First-principles data

We ran r2SCAN+U on LaCu3Ga4O12 [Im-3, #204] and found that its density ρ is 6.69 g cm⁻³ and its decomposition energy (negative if stable) is 32 meV atom⁻¹.
We ran r2SCAN+rVV10 on ScSiTe3 [R-3] and found that its density ρ is 4.96 g cm⁻³, its decomposition energy (negative if stable) is -35 meV atom⁻¹ and its E_coh is 4.11 eV atom⁻¹.